{"formula": "hydroxylated monoclinic ZrO2(-111), with 4.5 bridging OH per nm²", "case": "reaction O-H* + MoO2Cl2 → O-MoO2Cl* + HCl at a full inhibitor layer of acetylacetone (enol) (bound by Hacac + OH* → C5H7O2* + H2O; 3.0 per nm²), less one molecule per cell,, 1.33 nm² cell", "xc": "rev-vdW-DF2//r²SCAN+rVV10", "remark": "not checked against measurements; from a constrained structure, not a true saddle; the reference layer relaxed to a lower form", "ΔE‡ relative to the separated reactants [eV]": -1.34, "ETS(inhibited) − ETS(uninhibited), each at its best site [eV]": 0.37}
{"formula": "bare Mo(110)", "case": "reaction MoO2Cl2 → MoOCl2* + O* at a full inhibitor layer of pivalic acid (bound by tBuCOOH → C5H9O* + O* + ½ H2; 2.6 per nm²), 1.54 nm² cell", "xc": "r²SCAN+rVV10", "remark": "not checked against measurements; from a constrained structure, not a true saddle; the inhibitors move aside, over an unknown barrier; the top may be a constrained point on the way into the layer", "ΔE‡ relative to the separated reactants [eV]": -0.19, "ETS(inhibited) − ETS(uninhibited), each at its best site [eV]": 4.98}
{"formula": "non-crystalline SiO₂ with 4.1 surface OH groups per square nanometer", "case": "reaction O-H* + HfCp(OMe)3 → O-Hf(C5H5)(OMe)2* + MeOH (HfCp(OMe)3 = (cyclopentadienyl)trimethoxohafnium) at a full inhibitor layer of (dimethylamino)trimethylsilane (bound by SiMe3(NMe2) + H* → SiC3H9* + C2H7N; 2.8 per nm²), simulation cell cross-section 1.45 nm²", "xc": "ωB97M-V//r²SCAN+rVV10", "remark": "not checked against measurements; one patch of a glass that a learned potential made; the slab has a lower form", "ΔE‡ relative to the separated reactants [eV]": 0.42, "energy barrier with respect to the adsorbed state [eV]": 1.26, "ETS(inhibited) − ETS(uninhibited), each at its best site [eV]": 1.49, "reaction energy to the adsorbed products, relative to the separated reactants [eV]": 0.21, "energy of the separated products relative to the separated reactants [eV]": 0.53}
{"formula": "a-Si₃N₄ with 4.3 NH₂/nm² and 4.3 NH/nm²", "case": "reaction N-H* + Ru(EtCp)2 → N-Ru(EtCp)* + EtCpH (Ru(EtCp)2 = bis(ethylcyclopentadienyl)ruthenium) at a full inhibitor layer of CF3COOH (bound by CF3COOH + NH2* → C2O2F3* + NH3; 3.4 per nm²), simulation cell cross-section 1.16 nm²", "xc": "rev-vdW-DF2//r²SCAN+rVV10", "remark": "not checked against measurements; its edge-sharing tetrahedra may be unusually reactive; one patch of a glass that a learned potential made; the slab has a lower form", "ΔE‡ relative to the separated reactants [eV]": 3.53, "energy barrier with respect to the adsorbed state [eV]": 4.10, "ETS(inhibited) − ETS(uninhibited), each at its best site [eV]": 1.91, "reaction energy to the adsorbed products, relative to the separated reactants [eV]": 2.35, "energy of the separated products relative to the separated reactants [eV]": 2.55}